{"formula": "TiAl3", "sg": "P63/mmc", "xc": "EAM (force field)", "energy relative to the I4/mmm phase [meV atom⁻¹]": 3.10}
{"formula": "Ir3 Ru1", "sg": "Pmmm", "xc": "PET-OMAD-S (machine-learned potential)", "energy relative to the I4/mmm phase [meV atom⁻¹]": 3.30}
{"formula": "CaAl2Si2-type BaMg₂As₂", "xc": "r2SCAN", "energy relative to the I4/mmm phase [meV atom⁻¹]": -33.30}
{"formula": "Mo1 Ni3", "sg": "Pmmm", "xc": "RPA@r2SCAN", "energy relative to the I4/mmm phase [meV atom⁻¹]": 47.73}
{"formula": "Au1 Pd2", "sg": "Immm", "xc": "PET-OMAD-S (machine-learned potential)", "energy relative to the I4/mmm phase [meV atom⁻¹]": -14.01}
{"formula": "TiSi2-type RuAl₂", "xc": "rSCAN", "remark": "doubtful: it includes the strain energy of another functional's geometry", "energy relative to the I4/mmm phase [meV atom⁻¹]": -24.54}
{"formula": "BaMg2Sb2", "sg": "P-3m1", "xc": "PET-OMat-S+D3(BJ) (machine-learned potential)", "energy relative to the I4/mmm phase [meV atom⁻¹]": -13.64}
{"formula": "Ba1 Mg2 P2", "sg": "P3̄m1", "xc": "TPSS", "remark": "doubtful: it includes the strain energy of another functional's geometry", "energy relative to the I4/mmm phase [meV atom⁻¹]": -33.85}
{"formula": "Pt2CuIn", "sg": "Pmmm", "xc": "HSE06", "remark": "doubtful: it includes the strain energy of another functional's geometry", "energy relative to the I4/mmm phase [meV atom⁻¹]": 55.63}
{"formula": "L12 PdCu₃", "xc": "HSE06", "remark": "doubtful: it includes the strain energy of another functional's geometry", "energy relative to the I4/mmm phase [meV atom⁻¹]": -9.01}
{"formula": "Ba1 O2", "sg": "I4₁/amd", "xc": "HSE06", "remark": "doubtful: it includes the strain energy of another functional's geometry", "energy relative to the I4/mmm phase [meV atom⁻¹]": 1418}
{"formula": "Al2 Pt1 Rh1", "sg": "Cmmm", "xc": "RPA@r2SCAN", "energy relative to the I4/mmm phase [meV atom⁻¹]": 10.97}